[DFT-r2SCAN] cubic ScHfOs2 intermetallic (Fm-3m), (211) face: work function = 3.79 eV
[DFT-r2SCAN] tetragonal Mn5GeB2(102) surface (I4/mcm): surface energy = 1.95 J/m²
[r²SCAN+rVV10] tetragonal Tc5Ge2As5 (P-4n2): largest atomic moment = 0.50 μB, magnetisation = 0.12 T, size of the spin polarisation at Fermi level = 69 %, lead of parallel spins over the best other order = 7 meV per magnetic atom
[r²SCAN+rVV10] monoclinic MoTe3O12 (P21): theoretical band gap = 2.20 eV